Computed values

| crystal | space group | system | functional | remark | result |
|---|---|---|---|---|---|
| KLaTi2O6 | Fm-3m, #225 | - | mBJ | doubtful | hole effective mass mh* harmonically averaged over directions 1.495 mₑ |
| α-SnCN2H5I3 | Amm2, #38 | under uniaxial strain of +3% in the [010] direction | r²SCAN | - | hole effective mass mh* harmonically averaged over directions 0.115 mₑ; strain energy -0.002 meV atom⁻¹; σ (uniaxial, tension positive) -0.001 GPa |